Computed values

* MgNbCo₂ [Fm-3m]: rVV10+SOC density of states within about 0.2 eV of the Fermi level 0.548 states/eV per atom, largest spin moment on one atom 0.632 μB, largest orbital moment on one atom, in size 0.020 μB
* Sc₂SiSe [Cmcm], (110) facet, 7.6 Å slab: hybrid DFT (HSE06) density of states within about 0.2 eV of the Fermi level 0.587 states/eV per atom
* Y2BiTe [R-3m], (11-20) surface, 4.4 Å film: AM05 (remark: doubtful) density of states within about 0.2 eV of the Fermi level 0.693 states/eV per atom
* MoNiCu [P-6m2], (11-20) facet, 8.2 Å slab: HISS density of states within about 0.2 eV of the Fermi level 0.607 states/eV per atom
* Rh2NiAl [Fm-3m], (110) surface, 10.4 Å film: DFT-PBEsol density of states within about 0.2 eV of the Fermi level 1.119 states/eV per atom, spin polarisation near the Fermi level -30.35 %, largest spin moment on one atom 0.853 μB
* ordered Sb₂Se₀.₅Te₂.₅ [Imm2], (100) facet, 6.5 Å slab: WC density of states within about 0.2 eV of the Fermi level 0.412 states/eV per atom
* MgPt5Zn4 [P4/mmm], (101) surface, 8.5 Å film: SCAN+rVV10 density of states within about 0.2 eV of the Fermi level 0.302 states/eV per atom
* Sr₂Pt₂Al₃ [C2/m]: optB88-vdW density of states within about 0.2 eV of the Fermi level 0.413 states/eV per atom
* PtPd₂Au [C2/m]: MGGAC density of states within about 0.2 eV of the Fermi level 1.229 states/eV per atom, mean Fermi velocity 3.215 10⁵ m/s
* MgLaNiAl, thin film exposing the (110) face, ~8 Å thick, indexed on the ordered crystal's axes, outermost Al replaced by Tl: DFT (r2SCAN) density of states within about 0.2 eV of the Fermi level 0.781 states/eV per atom
* IrBi2 [C2/m], (001) surface, 17.5 Å film: hybrid DFT (HSE06) density of states within about 0.2 eV of the Fermi level 0.433 states/eV per atom
* SrZn₂AlSi [I4mm], (100) facet, 8.5 Å slab: DFT-PBEsol density of states within about 0.2 eV of the Fermi level 0.434 states/eV per atom